Simulation summary

crystal & space group & case & method & remark & result \\
\hline
CaNiCN & - & (100) film, about 9 Å thick (on the ordered crystal's own axes) & HSE & - & theoretical energy gap 0.00 eV \\
MoIr$_{2}$Co & I4/mmm, tetragonal & neutral interstitial H atom, relative to the pure elements, supercell of 32 atoms & MACE-MPA-0 (machine-learned potential) & - & formation energy E$_{f}$ 0.25 eV \\
In$_{2}$Ga$_{4}$As$_{3}$Sb$_{3}$ & P31m, trigonal & In-site Pb, 1-in-6 replacement & PBEsol+D3(BJ) & doubtful & total spin moment m$_{s}$ of the cell 0.242 μB; highest spin moment of any atom 0.021 μB \\
Mg$_{2}$Pb$_{2}$Se$_{3}$Te & P1, triclinic & - & DSH & - & theoretical maximum gap around the Fermi energy 1.462 eV; theoretical energy gap between occupied and unoccupied states 1.462 eV \\
AuAg$_{2}$Sn & P4/mmm, tetragonal & neutral antisite Ag on the Au sublattice, cell size N$_{atoms}$ = 32 & HSE12s & - & electronic density of states near the Fermi level (within about 0.4 eV) 0.254 states/eV per atom \\
AgNi$_{2}$GaF$_{8}$ & Cmmm, orthorhombic & neutral F-site vacancy (2-fold site), cell size N$_{atoms}$ = 24 & PBEsol+DMFT & - & highest long-lived on-site d-electron moment in the paramagnetic (PM) phase 1.946 μB; max. instantaneous d moment 1.960 μB \\
SnGe$_{7}$C$_{2}$ & I-4m2, tetragonal & neutral Ge-site vacancy (site 2 of 4), cell size N$_{atoms}$ = 50 & GFN1-xTB (tight binding) & - & electronic density of states near the Fermi level (within about 0.4 eV) 0.266 states/eV per atom \\
Ti$_{2}$VSe$_{6}$ & C2/m, monoclinic & - & PBEsol+SOC & - & theoretical energy gap 0.00 eV \\
RbSr$_{2}$TaO$_{5}$(1 0 0) surface & Immm, orthorhombic & 8.0 Å thick film & MS-PBEl & - & ionisation energy 3.41 eV \\
Mg$_{2}$ZnO$_{3}$ & P-3m1, trigonal & Zn-site Bi, 1-in-4 replacement & PET-OMat-S (machine-learned potential) & - & energy of substitution 4.26 eV \\
Bi2Se3 & R-3c & (0001) surface, 9.7 Å film & HSE & - & average nearest-neighbor distance ⟨d$_{NN}$⟩ 2.785 Å; separation of the film's two opposite outermost atomic planes 8.129 Å; shortest interatomic distance 2.687 Å \\
SrIrZn$_{2}$ & R-3m, rhombohedral & - & SevenNet-0 (machine-learned potential) & - & bulk modulus 70 GPa \\
La3TiSb5 & P63/mcm & Zr substituting for Ti, 1 in 4 & SevenNet-l3i5 (machine-learned potential) & - & energy of substitution -0.49 eV \\
SnGe & F-43m, cubic & - & GGA-PBEsol & - & electronic density of states near the Fermi level (within about 0.4 eV) 0.070 states/eV per atom \\
ThBrCl & P2$_{1}$/m, monoclinic & two-dimensional structure, thickness of 2 layers & rVV10 & - & work function φ 4.80 eV \\
TiNbO4 & Pmma & neutral O vacancy (next to 3 Ti), 24-atom cell, from the pure elements & MACE-MPA-0 (machine-learned potential) & - & formation energy E$_{f}$ 5.64 eV \\
CsKC2 & Pnma & (010) surface, 8.8 Å film & SG4 & doubtful: it includes the strain energy of another functional's geometry & surface energy per unit area 0.23 J m-2 \\
Ti$_{3}$Rh$_{2}$Pd & P4/mmm, tetragonal & - & rMS-RPBEl & doubtful: it includes the strain energy of another functional's geometry & enthalpy of formation -0.72 eV/atom \\
WTi$_{3}$O$_{8}$ & P2/m, monoclinic & neutral antisite W on the Ti sublattice (site 1 of 2), relative to the pure elements, supercell of 24 atoms & GGA-PBEsol & doubtful: the cells may differ in a second way, such as a distortion that only some of them made, so their differences needn't come from the stated change & formation energy E$_{f}$ 3.20 eV \\
Zr$_{6}$SnBi$_{2}$(10-10) surface & P-62m, hexagonal & 20.0 Å thick film & r²SCAN & - & electronic density of states near the Fermi level (within about 0.2 eV) 0.670 states/eV per atom \\
magnesium metasilicate post-perovskite & Cmcm, orthorhombic & Mg-site As, 1-in-6 replacement & optB86b-vdW & doubtful: it includes the strain energy of another functional's geometry & energy of substitution 7.66 eV \\
Nb$_{2}$AlC MAX phase & - & Al-site Pb, 1-in-8 replacement & HSE & doubtful: it includes the strain energy of another functional's geometry & energy of substitution 1.30 eV \\
Bi$_{2}$S$_{2}$Se & - & Se-site I in a sheet, 1-in-7 replacement & GGA-PBEsol & - & work function φ 4.80 eV \\
Pb2O3 & - & (001) film, about 9 Å thick & r²SCAN & - & CBM depth below vacuum 4.31 eV \\
PdAu$_{7}$ & Fm-3m, cubic & - & HSE & - & bulk modulus 150 GPa \\
In$_{3}$Te(1 1 0) surface & P4/mmm, tetragonal & 5.6 Å thick film & HSE03 & - & work function φ 4.05 eV \\
LaYTiO$_{5}$ & P1, triclinic & neutral Ti-site vacancy, relative to the pure elements, supercell of 32 atoms & GGA-PBEsol & doubtful: it relaxed to a cell whose proportions differ from the given one's by over 8% & formation energy E$_{f}$ 15.20 eV \\
W$_{2}$RuNi & - & (100) slab, ~8 Å slab cut parallel to {110} of the tetragonal parent structure, with Ir occupying the outermost Ni sites & HISS & - & work function φ 4.97 eV \\
HfTi4C2N3 & R3m & S substituting for C (next to 6 Ti), 1 in 8 & HSE & - & electronic density of states near the Fermi level (within about 0.4 eV) 0.259 states/eV per atom \\
tetragonal TlS & I4/mcm & (101) surface, 7.7 Å film & SCAN & doubtful: it includes the strain energy of another functional's geometry & surface energy per unit area 0.39 J m-2 \\
K2NiF4-type calcium orthosilicate & I4/mmm, tetragonal & Si-site Pb, 1-in-5 replacement & rev-vdW-DF2 & doubtful: it includes the strain energy of another functional's geometry & energy of substitution 8.59 eV \\
Sn$_{2}$NiF$_{6}$ & P-3, trigonal & - & HSE & - & hole effective mass m$_{h}$* harmonically averaged over directions 3.881 m₀; highest spin moment of any atom 1.794 μB \\